Simulation summary

one N2 molecule on a substrate-free single-layer h-BN nanosheet with a triangular N-centered tetravacancy lined by 6 O atoms in place of the original rim atoms | transition-state theory on RPBE-D3(0) on r²SCAN+rVV10 geometries (remark: not checked against measurements; rough, by a factor of ten or more; no tunnelling) | base-10 logarithm of the membrane-crossing rate per opening in s⁻¹ from the gas phase at 1 bar and 25 °C -13.9 | base-10 logarithm of the membrane-crossing rate per opening in s⁻¹ from the gas phase at 1 bar and 400 °C -3.4